Calculated properties

Ti on Hf's site next to Y on Hf's site in HfSiO4 [I41/amd] (charge -1, atom: Ti with 8 O at 1.98 to 2.37 Å, part of the defect) was studied in HSE06 ΔSCF on r²SCAN geometries (remark: such values missed their lab check, which had only other elements), where its core-level Ti 2p binding-energy shift (relative to Ti on Hf's site at charge 0) equals -0.31 eV.